Calculations on Ta2W3Ru2 (R-3m) with r2SCAN+SOC yield a DOS within ~0.2 eV of E_F of 0.760 states/eV per atom.
Calculations on NdFeSi3 (I4mm) with PBEsol+U yield a DOS within ~0.2 eV of E_F of 1.246 states/eV per atom, a spin polarization around the Fermi energy of 64.37 % and a largest single-site spin moment (m_max) of 3.108 Bohr magnetons.
With v2-sregTM, we obtain for Cu3SbS4 (P-43m) (+2.4% axial strain along [111] at fixed cross-section) a DOS within ~0.2 eV of E_F of 0.283 states/eV per atom.
Calculations on WTi2Al (P42/mmc) (on the lattice of WMo2Al) with DFT-PBEsol yield a DOS within ~0.2 eV of E_F of 1.357 states/eV per atom.